r2SCAN + transition-state theory with a kT/h prefactor predicts that regular silicon-silicon bond near the interface of SiO2 on Si(001) (0.2 Å into the amorphous SiO2 from interface 2, total charge +1, reaction: Si-H-Si → Si-Si + H on a nearby anion) (remark: one path at one site in one model; the products have a lower arrangement; not checked against measurements) has a log10(k_rev/s⁻¹) with zero-point energy correction at 125 °C of 1.2 and a log10(k_rev/s⁻¹) with zero-point energy correction at 400 °C of 6.2.